Computed values

Formula; Symmetry; System; Functional; Remark; Result
diamond cubic Si; Fd-3m; S on Si's site next to interstitial F, charge +1, C1 symmetry, atom: the defect's F, with 1 Si as neighbours; r²SCAN; -; "on-site IFC along the stiffest principal axis (rest of the lattice fixed) 31.9 eV/Å²; self-force constant along the middle principal axis with the rest of the lattice frozen 1.01 eV/Å²; smallest eigenvalue of the on-site force-constant matrix with all other atoms held fixed 0.73 eV/Å²"
amorphous WO3 with 4.1 OH per nm² (a model of tungsten's native oxide); -; inhibitor layer of 3-hexyne (bound by hexyne + H* → C6H11*), 1.46 nm² cell; r2SCAN+rVV10; "this method missed its lab check on layers' densities and losses; one patch of a glass that a learned potential made"; coverage at saturation, defined by site exhaustion or by further molecules gaining over 0.5 eV less than the first 2.7 molecules per nm²
cross-layer V_S–N_S complex in freestanding single-layer 2H-WS₂; -; -; dielectric-dependent range-separated hybrid r2SCAN; -; "lowest-energy charge state for a mid-gap Fermi level 0.00 e; most positive stable charge state 1 e; minimum stable charge state -1 e"
RhCl(CO)₂* → Rh(CO)₂* + Cl* on Al/Rh-terminated RhAl(110); -; -; harmonic transition-state theory on RPBE//rev-vdW-DF2; "it probably has a faster way to split; no saddle was found on the path"; "log10 of the forward rate coefficient in s⁻¹ at 200 °C 12.5; log10 of the forward rate coefficient in s⁻¹ at 300 °C 12.8; log10 of the forward rate coefficient in s⁻¹ at 400 °C 13.0; log10 of the reverse rate constant in s⁻¹ at 300 °C, per site at unit coverages 5.9; log10 of the reaction probability per gas-surface collision at 300 °C 0.0"
β-Si₃N₄(0001) with 6.0 NH₂/nm² and 6.0 NH/nm²; -; "band of the Mo-C stretch of C bonded to Mo and O (the higher in wavenumber of 2 such; one mode per cell) at the reacting site after the step Mo(CO)6 → Mo(CO)5* + CO, 1.5 nm² surface cell"; rev-vdW-DF2; "such values missed their lab check in r2SCAN+rVV10; the product may have lower forms"; vibrational frequency in the harmonic approximation 469 1/cm
orthorhombic TiSi₂ (titanium disilicide); Fddd; one F atom captured by the Si monovacancy, F with 2 Ti and 1 Si neighbors; RPBE on rescaled r2SCAN geometries; not checked against measurements; "binding energy of interstitial fluorine to the vacancy excluding ZPE (positive for attraction) 2.93 eV; E_b(F–vacancy) for interstitial F (positive = bound, incl. r²SCAN ZPE) 2.94 eV"
lutetium-doped wurtzite AlN (16.7% of cation sites); -; (0001)-oriented film at +3% biaxial strain, single Al₄₀Lu₈N₄₈ special quasirandom structure; r2SCAN+rVV10; -; "cell volume normalized per cation site 23.21 Å^3; c/a lattice parameter ratio 1.487; mean wurtzite u value 0.3989; σ_in-plane, mean (+ tensile, − compressive) 10.0 GPa"
Al,Ta-codoped polar orthorhombic Hf₀.₅Zr₀.₅O₂ (Pca2₁) with 3.12% Al and 3.12% Ta on the cation sites; -; zero stress, single Hf₁₅Zr₁₅AlTaO₆₄ SQS, lowest-energy unconstrained switching path found, 32 f.u. reversed; r2SCAN+rVV10; not checked against measurements; ΔE_sw (switching barrier) 40.6 meV per formula unit
wurtzite AlN; P63mc; As on N's site, charge +3, spin 1/2, about C1 symmetry, nucleus: Al with 3 N at 1.83 to 1.84 Å and 1 As at 2.53 Å, 2.53 Å from the atom with the most spin; r2SCAN on HSE06 geometries; -; "quadrupole coupling constant C_Q(²⁷Al) 21.4 MHz; spin-up minus spin-down electron count in the atom's Voronoi cell 0.063 electrons"
Cl-modified Cu(100) (1.0 Cl nm⁻² added to the bare surface); -; recoil ejection of Cl from the surface, outermost Cl atom with 4 Cl-Cu bonds to the surface, 3.771 eV recoil along the outward surface normal, 1.01 nm² cell, 0 K, single trajectory; r2SCAN molecular dynamics; the fragment may still share charge with the slab where its flight was stopped; "maximum attractive force on the departing Cl atom 1.66 eV/Å; chlorine height increase Δh at peak force 0.76 Å; polar ejection angle θ as the Cl clears the surface 0 °; E_∥ of Cl as it clears the surface 0.00 eV; slab kinetic energy at the moment of Cl escape 0.03 eV; maximum atomic displacement in the slab as the Cl atom clears the surface 0.13 Å"
monoclinic hafnium oxide; P2₁/c; magnesium at an interstitial site, in the lowest-energy configuration along its migration path; HSE; "a rival form or path lies close; not checked against measurements"; "P_min (q = +2, E_F at VBM), lowest principal value of the elastic dipole tensor P_ij (P > 0 for expansion) -1.3 eV; elastic dipole P_mid (intermediate eigenvalue, positive for outward expansion of the crystal), charge +2, E_F = VBM 10.5 eV; P_1 in the +2 charge state for E_F = E_v (elastic dipole principal values ordered P_1 ≥ P_2 ≥ P_3, positive for dilatation of the crystal) 18.1 eV"
defect complex of Al_In and H near the interface of amorphous Al₂O₃ on amorphous In₃GaZn₂O₈; -; at a depth of 6.6 Å in amorphous In₃GaZn₂O₈ from interface 1; r²SCAN; "one site in one model; not checked against measurements"; "binding energy with respect to atomic H (positive = exothermic binding) at E_F = E_V of amorphous In₃GaZn₂O₈ 4.71 eV; binding energy of H relative to a free H atom (positive if bound), Fermi level at midgap of amorphous In₃GaZn₂O₈ 4.12 eV; binding energy of H relative to a free H atom (positive if bound), Fermi level at the CBM of amorphous In₃GaZn₂O₈ 3.53 eV"